DFT results

r²SCAN+rVV10 run on a single Ir adatom on Cu(100) finished: nearest-neighbor Cu distance at the saddle point of the minimum-barrier hop = 2.30 angstrom, height h at the TS of the most favorable hop, above the top atom of the clean surface = 1.67 angstrom, Bader charge at the transition state for the most favourable hop = -0.41 e, absolute Hirshfeld spin moment of the adatom at the saddle point of the easiest hop = 1.24 Bohr magnetons